DFT results

Task: estimate the GGA-PBEsol result for Cd4SnS5 (space group I4/mmm) (on the lattice of Pb4SnS5).
Answer: calculated band gap 0.00 eV

Task: estimate the HISS result for SrCaY4Ag4Au2 (space group Imm2, No. 44).
Answer: calculated band gap 0.00 eV

Task: estimate the HSE12 result for Y2O (space group Fddd, No. 70).
Answer: calculated band gap 0.00 eV

Q: What does HISS give for ScAgIn (space group Pm, No. 6)?
A: The calculated band gap is 0.00 eV.

Task: estimate the r²SCAN result for Hf2N2S (space group Immm) (-3.6% uniaxial strain along [010], other dimensions held).
Answer: calculated band gap 2.48 eV

Q: What does SCAN+rVV10 give for Rh6GaSn (space group Cmmm, No. 65)?
A: The calculated band gap is 0.00 eV.

Task: estimate the GFN1-xTB (tight binding) result for B6N5Sb (space group Pmm2, No. 25).
Answer: calculated band gap 0.00 eV

Q: What does MS2 give for BaMgAsBr (space group P4/nmm, No. 129) (+2% biaxial strain in the (110) plane, other dimensions held)?
A: The calculated band gap is 1.46 eV.

Task: estimate the LDA result for Sr2SCl2 (space group P-3m1, No. 164) (on the lattice of Ca2SCl2).
Answer: calculated band gap 3.16 eV

Task: estimate the r²SCAN result for Sc3AsS2Se4 (space group Cm, No. 8).
Answer: calculated band gap 1.07 eV

Q: What does HSE06+D3(BJ) give for SnPtS2Se2 (space group C2/m, No. 12) (+0.8% uniaxial strain along [001])?
A: The calculated band gap is 0.87 eV.

Q: What does r²SCAN give for Mg3Zr2 (space group R-3m) (+1% biaxial strain in the (0001) plane)?
A: The calculated band gap is 0.00 eV.